Simulation summary

| Formula | Space group | System | Method | Remark | Result |
|---|---|---|---|---|---|
| Ba2HgO2Br2 | C2/m | +2.4% [001] uniaxial strain, lateral dimensions fixed | SevenNet-l3i5+D3(BJ) (machine-learned potential) | - | elastic strain energy 2.516 meV per atom; σ (uniaxial, tension positive) 1.210 GPa |
| La3HF2Cl6 | Cm | - | DD-r2SCANH | - | calculated electronic band gap 7.1 eV |
| MgHfPtZn | F-43m | - | MACE-MPA-0 (machine-learned potential) | without LO-TO splitting | maximum zone-center phonon frequency (no LO-TO splitting) 256 1/cm |
| VCr2 | Fd-3m | - | MACE-MPA-0 (machine-learned potential) | - | formation energy from the elements 0.0 eV/atom |